Computed values

Task: estimate the transition-state theory on rev-vdW-DF2//r2SCAN+rVV10 result for the etch step (*Si)2(*SiH)Si(NH2) + H2O(g) → (*Si)2Si(NH2)(OH) + *SiH2 (H2O breaking the Si-Si dimer bond) on (2×1)-reconstructed Si(100) surface with each dimer atom capped by a single H (1.18 nm² cell) (remark: r2SCAN+rVV10 missed its lab check on barriers).
Answer: log10 of the reaction rate per free site in s⁻¹ from the gas phase at 1 Torr and 25 °C -14.7, log10 of the reaction rate per free site in s⁻¹ from the gas phase at 1 Torr and 250 °C -7.6, log10 of the reaction rate per free site in s⁻¹ from the gas phase at 1 Torr and 600 °C -3.7, decadic logarithm of the barrier-crossing rate constant in s⁻¹ from the adsorbed state at 25 °C -8.9, decadic logarithm of the barrier-crossing rate constant in s⁻¹ from the adsorbed state at 250 °C 0.1 and decadic logarithm of the barrier-crossing rate constant in s⁻¹ from the adsorbed state at 600 °C 4.8

Task: estimate the transition-state theory on HSE06-D3(BJ)//r2SCAN+rVV10 result for the ligand transfer F* + Hacac → acac* + HF, which hands acac to a top Si atom (originally bonded to 3 O and 1 F) on amorphous SiO2 with 4.1 F per nm² (1.45 nm² cell) (remark: r2SCAN+rVV10 missed its lab check on barriers; a higher saddle may lie on the way; one patch of a glass that a learned potential made).
Answer: log10 of the reaction rate per free site (s⁻¹) from the gas at 1 Torr and 150 °C -6.6, log10 of the reaction rate per free site (s⁻¹) from the gas at 1 Torr and 250 °C -5.4, log10 of the reaction rate per free site (s⁻¹) from the gas at 1 Torr and 350 °C -4.6, common logarithm of the elementary-step rate constant in s⁻¹ at 150 °C, referenced to the adsorbed state -1.7, common logarithm of the elementary-step rate constant in s⁻¹ at 250 °C, referenced to the adsorbed state 0.8 and common logarithm of the elementary-step rate constant in s⁻¹ at 350 °C, referenced to the adsorbed state 2.5

Q: What does transition-state theory on RPBE//r2SCAN+rVV10 give for the reaction O-H* + GaMe3 → O-GaMe2* + CH4 (first ligand exchange) on Ge(100)-(2×1), OH + H on every dimer, non-alternating (all OH on the same side of the dimer row) (1.28 nm² cell) (remark: r2SCAN+rVV10 missed its lab check on barriers)?
A: The log10 of the reaction rate per free site in s⁻¹ from the gas at 1 Torr and 100 °C is -12.8, the log10 of the reaction rate per free site in s⁻¹ from the gas at 1 Torr and 200 °C is -10.2, the log10 of the reaction rate per free site in s⁻¹ from the gas at 1 Torr and 300 °C is -8.4 and the log10 of the reaction rate per free site in s⁻¹ from the gas at 1 Torr and 400 °C is -7.2.

Q: What does transition-state theory on HSE06-D3(BJ)//r2SCAN+rVV10 give for the reaction Ge2H6(g) → Ge2H5* + H* (dissociative adsorption; Ge2H5 goes to the Ge atom and H to the Si atom) at the two atoms of one dimer (bare Si and bare Ge) on hydrogen-passivated (2×1) reconstruction of the silicon (001) surface, outside the reaction site (2.36 nm² cell) (remark: r2SCAN+rVV10 missed its lab check on barriers)?
A: The log10 of the reaction rate per free site in s⁻¹ from the gas at 1 Torr and 400 °C is 3.9, the log10 of the reaction rate per free site in s⁻¹ from the gas at 1 Torr and 600 °C is 3.4, the log10 of the reaction rate per free site in s⁻¹ from the gas at 1 Torr and 800 °C is 3.1, the log10 of the reaction rate per free site in s⁻¹ from the gas at 1 Torr and 1000 °C is 2.9, the log k (base 10, s⁻¹) referenced to the adsorbed state, T = 400 °C is 10.1 and the log k (base 10, s⁻¹) referenced to the adsorbed state, T = 600 °C is 10.6.

Q: What does transition-state theory on r2SCAN+rVV10 give for the reaction PH3(g) → PH2* + H* (dissociative adsorption; PH2 goes to the Ga atom and H to the P atom) at the two atoms of one dimer (bare Ga and bare P) on clean GaP(001)-2×4 with mixed dimers (2.36 nm² cell) (remark: this method missed its lab check on barriers)?
A: The log10 of the reaction rate per free site in s⁻¹ from the gas at 1 Torr and 400 °C is 0.8, the log10 of the reaction rate per free site in s⁻¹ from the gas at 1 Torr and 550 °C is 1.2, the log10 of the reaction rate per free site in s⁻¹ from the gas at 1 Torr and 700 °C is 1.5, the log k (base 10, s⁻¹) referenced to the adsorbed state, T = 400 °C is 6.0, the log k (base 10, s⁻¹) referenced to the adsorbed state, T = 550 °C is 7.2 and the log k (base 10, s⁻¹) referenced to the adsorbed state, T = 700 °C is 8.0.

Q: What does transition-state theory on rev-vdW-DF2//r2SCAN+rVV10 give for the etch step *Hf + *OH + HCl(g) → *Hf-Cl + H2O(g) (HCl turning OH into H2O; once the site has reacted with 1 HCl) on bare monoclinic HfO2(-111) (1.31 nm² cell) (remark: not checked against measurements; a barrierless path may exist; the products lie above the transition state)?
A: The log10 of the reaction rate per free site (s⁻¹) from the gas at 1 Torr and 600 °C is 4.2, the common logarithm of the elementary-step rate constant in s⁻¹ at 25 °C, referenced to the adsorbed state is 10.1, the common logarithm of the elementary-step rate constant in s⁻¹ at 250 °C, referenced to the adsorbed state is 11.1 and the common logarithm of the elementary-step rate constant in s⁻¹ at 600 °C, referenced to the adsorbed state is 11.6.

Task: estimate the transition-state theory on RPBE//r2SCAN+rVV10 result for the reaction H(g) + Cl* → HCl(g) (abstraction by a radical) at a surface Si atom on Cl-covered Si(001)-2×1, with one C atom just under the site (2.36 nm² cell) (remark: r2SCAN+rVV10 missed its lab check on barriers).
Answer: log10 of the reaction rate per free site in s⁻¹ from the gas at 1 Torr and 400 °C 3.5, log10 of the reaction rate per free site in s⁻¹ from the gas at 1 Torr and 600 °C 4.1, log10 of the reaction rate per free site in s⁻¹ from the gas at 1 Torr and 800 °C 4.4 and log10 of the reaction rate per free site in s⁻¹ from the gas at 1 Torr and 1000 °C 4.7

Q: What does transition-state theory on ωB97M-V//r2SCAN+rVV10 give for the ligand transfer O* + SOCl2 → O-SOCl* + Cl*, which hands Cl to a top Ti atom (originally bonded to 5 O) on clean (110) facet of rutile-structured TiO2 (1.15 nm² cell) (remark: not checked against measurements; sensitive to the slab's thickness)?
A: The log10 of the reaction rate per free site (s⁻¹) from the gas at 1 Torr and 350 °C is 4.3, the common logarithm of the elementary-step rate constant in s⁻¹ at 150 °C, referenced to the adsorbed state is 6.4, the common logarithm of the elementary-step rate constant in s⁻¹ at 250 °C, referenced to the adsorbed state is 7.5 and the common logarithm of the elementary-step rate constant in s⁻¹ at 350 °C, referenced to the adsorbed state is 8.2.